Calculated properties

- BaCuO2 (space group P3_121, #152), (10-10)-oriented surface, 16.3 Å thick film: r2SCAN+rVV10 calculated band gap 0.00 eV
- AgCu3Al2 (space group P3m1, #156), (11-20)-oriented surface, 5.5 Å thick film: PBEsol calculated band gap 0.00 eV
- Sc3PdGa2 (space group P4/mmm, #123), (101)-oriented surface, 12.6 Å thick film: MS0 calculated band gap 0.00 eV
- Cu7Al (space group R-3m, #166), (11-20)-oriented surface, 3.9 Å thick film: LDA calculated band gap 0.00 eV